First-principles data

crystal & symmetry & system & functional & surface energy [J m-2] \\
\hline
β-cuprous iodide & P-3m1 & (10-10) facet, outermost layer CuI, subsurface CuI & r2SCAN+rVV10 & 0.20 \\
YPtSi & Pnma & (001) facet, outermost layer PtSi, subsurface Y & r2SCAN & 1.77 \\
Y$_{2}$Se$_{2}$S & Immm & (101) facet, outermost layer YSe, subsurface S & r2SCAN+rVV10 & 0.86 \\
BaDy$_{2}$NiO$_{5}$ & Immm & (100) facet, outermost layer BaDy$_{2}$NiO$_{5}$, subsurface BaDy$_{2}$NiO$_{5}$ & r2SCAN+U & 1.37 \\
CsYMo$_{2}$O$_{8}$ & P2/c & (100) facet, outermost layer half a plane of Cs, subsurface O & r2SCAN & 0.20 \\
CaZn & Cmcm & (110) facet, outermost layer Ca, subsurface Zn & r2SCAN & 0.76 \\
SrAu$_{2}$Ge$_{2}$ & I4/mmm & (001) facet, outermost layer half a plane of Sr, subsurface Ge & r2SCAN & 0.98 \\
PbSn3Te4 & Cmmm & (110) surface, ending in half a plane of PbSn over 2 Te & r2SCAN+rVV10 & 0.43 \\
copper germanate & R-3 & (11-20) facet, outermost layer O, subsurface O and Ge & r2SCAN & 0.67 \\
Mo$_{5}$Al$_{22}$ & Fdd2 & (100) facet, outermost layer MoAl$_{2}$ (out of MoAl$_{5}$), subsurface Al (out of MoAl$_{2}$), Al (out of MoAl$_{5}$), half a plane of Al, Al, Mo (out of MoAl), Al, Al (out of MoAl), half a plane of Al, MoAl$_{4}$ (out of MoAl$_{5}$), MoAl (out of MoAl$_{2}$), 3 Al (out of MoAl$_{5}$) and 2 Al & r2SCAN & 1.81 \\
Eu$_{2}$PdH$_{4}$ & Pnma & (010) facet, outermost layer H, subsurface Eu$_{2}$PdH$_{2}$ & r2SCAN & 0.61 \\
HfTi$_{2}$N$_{2}$ & Immm & (011) facet, outermost layer Ti, subsurface N & r2SCAN & 2.32 \\
HoNbO4 & C2/c & (11-1) surface, ending in O over Ho & r2SCAN & 1.34 \\
BaMg$_{2}$Pt$_{2}$ & I4/mmm & (001) facet, outermost layer half a plane of Ba, subsurface Pt & r2SCAN & 1.03 \\
InAl$_{3}$Sb$_{4}$ & P-43m & (100) facet, outermost layer half a plane of InAl, subsurface 2 Sb & r2SCAN+rVV10 & 0.95 \\
Zn$_{2}$TeSe & I-42d & (001) facet, outermost layer half a plane of Zn, subsurface TeSe & r2SCAN+rVV10 & 0.62 \\
AgBi$_{2}$F$_{12}$ & P-1 & (101) facet, outermost layer F, subsurface F and F & r2SCAN+rVV10 & 0.21 \\
Ti$_{2}$CrRh & P4/mmm & (001) facet, outermost layer half a plane of Rh, subsurface Ti & r2SCAN & 2.40 \\
Be$_{2}$Sn$_{2}$As$_{3}$P & C2 & (001) facet, outermost layer half a plane of P, subsurface Be & r2SCAN & 0.98 \\
Nb$_{4}$NiP & P4/mcc & (101) facet, outermost layer 2 Nb, subsurface NiP & r2SCAN & 2.39 \\
MgIrF6 & R-3 & (0001) surface, ending in half a plane of Mg over 3 F & r2SCAN & 0.61 \\
strontium orthostannate & Cmce & (110) facet, outermost layer O, subsurface O and Sr & r2SCAN & 1.36 \\
LaP7 & P21/c & (011) surface, ending in P (out of LaP2) over half a plane of P, 2 P, LaP (out of LaP2) and 2 P & r2SCAN & 0.69 \\
C14 Laves phase BaMg$_{2}$ & - & (0001) facet, outermost layer half a plane of Mg, subsurface Ba & r2SCAN & 0.58 \\